DFT results

## hexagonal CaPPt (space group P6₃/mmc)
HSE results
lowest optical phonon at the zone centre (negative if imaginary): 57.67 cm⁻¹

## tetragonal MgSe (space group P4₂/mnm), +1.12% shear, axes [001] and [110]
r2SCAN+rVV10 results
calculated smallest direct gap: 3.248 eV
lab value: unstrained MgSe (zinc blende, F-43m): band gap 4.05 eV (300 K)

## Ba2Mg2SeS3 (space group Pmm2), +2% uniaxial strain along [001]
r²SCAN results
lowest optical phonon at the zone centre (negative if imaginary): 47.99 cm⁻¹
mean electronic relative permittivity: 4.697
long-wavelength refractive index (mean over directions): 2.167

## LiAgB2Te4 (space group I-4)
MACE-MPA-0 (machine-learned potential) results
remark: doubtful: it relaxed to a cell whose proportions differ from the given one's by over 8%; without LO-TO splitting
highest zone-center phonon: 422 cm⁻¹